3C-silicon carbide [F-43m, No. 216], sodium substituting for carbon, off-centre Na configuration with q = +3, phonon–electron scattering omitted by r2SCAN + T-matrix and Boltzmann transport (remark: this method missed its lab check on dopants that give free carriers; the defect's scattering is probably a little low; rough, as it's largely extrapolated to long waves; rough, as an atom is too loosely held to be harmonic) => lattice thermal conductivity at 300 K for a defect concentration of 1 × 10²¹ cm⁻³ 27.4 W m-1 K-1